{"formula": "rhodium thermal ALD on the Rh(111) surface by alternating RhH(PF3)4 and (CH3)2NNH2 pulses", "case": "doses: 10 Pa for 2 s then 100 Pa for 10 s, with 5 s purges", "xc": "a mean-field microkinetic model on RPBE//rev-vdW-DF2 (worse than guessing on published processes)", "remark": "this model missed its lab check; no growth of Rh; that may be false, as this functional puts deposition too far uphill", "net number of Rh atoms deposited per unit area per cycle at 100 °C [atoms/nm²]": 0.00, "net number of Rh atoms deposited per unit area per cycle at 200 °C [atoms/nm²]": 0.00, "net number of Rh atoms deposited per unit area per cycle at 300 °C [atoms/nm²]": 0.00, "net number of Rh atoms deposited per unit area per cycle at 400 °C [atoms/nm²]": 0.00}
{"formula": "[RhCl(CO)2]2/Si2H6 thermal ALD process for RhSi on Si-terminated RhSi(011) (MnP type, b < a < c setting)", "case": "doses: 10 Pa for 2 s then 100 Pa for 10 s, with 5 s purges", "xc": "a mean-field microkinetic model on r2SCAN+rVV10//rev-vdW-DF2 (worse than guessing on published processes)", "remark": "this model missed its lab check; growth from the precursor alone may be false; the model has no sink for the precursor's carbon, so any that stays limits growth; some by-products' volatility is assumed; saturation is unsure, as dense layers rebuild the surface; self-limited growth, with solid SiC favoured", "net number of Rh atoms deposited per unit area per cycle at 200 °C [atoms/nm²]": 1.6, "net number of Si atoms deposited per unit area per cycle at 200 °C [atoms/nm²]": 2.1}